Simulation summary

At the r²SCAN+SOC level, Ca₂IrPt₃Si₄ in P4̄m2, No. 115 shows a D(E) averaged from about 0.4 eV below to about 0.4 eV above EF of 0.342 states/eV per atom.
According to DFT-r2SCAN, a neutral Mg-on-Ga antisite (6-fold site) in MgNi6Ga8 in R-3 (30-atom cell) has a D(E) averaged from about 0.4 eV below to about 0.4 eV above EF of 0.335 states/eV per atom.